1. Ga3Al4PAs6 in Cm: r2SCAN (remark: doubtful: it includes the strain energy of another functional's geometry) ΔHf -0.6 eV atom⁻¹
2. tetragonal TiNbCu2 in P4mm: PBEsol ΔHf 0.0 eV atom⁻¹
3. monoclinic LaTaO4 in C2/c: r2SCAN ΔHf -3.5 eV atom⁻¹
4. rhombohedral In2GaAlO6 in R3: vdW-DF-cx (remark: doubtful: it includes the strain energy of another functional's geometry) ΔHf -2.1 eV atom⁻¹
5. ScGaAl2O6 in R3: SevenNet-0 (machine-learned potential) ΔHf -2.8 eV atom⁻¹
6. ScGa2Al3N6 in C2/m: PBE (remark: doubtful: it includes the strain energy of another functional's geometry) ΔHf -0.9 eV atom⁻¹
7. Si2SnC in P31m: PBEsol ΔHf 0.3 eV atom⁻¹
8. rhombohedral PbSi4C5 in R3m: PBEsol ΔHf 0.2 eV atom⁻¹
9. monoclinic HfZrS3Te in Cm, freestanding sheet, 1 layer: rVV10 ΔHf -1.4 eV atom⁻¹
10. rhombohedral Cd2Hg2ZnTe5 in R3m: PBEsol ΔHf -0.3 eV atom⁻¹
11. In2TeS, freestanding sheet: MACE-MPA-0+D3(BJ) (machine-learned potential) ΔHf -0.3 eV atom⁻¹
12. monoclinic PbSnBr4 in C2/m, freestanding sheet, 1 layer: rev-vdW-DF2 ΔHf -1.0 eV atom⁻¹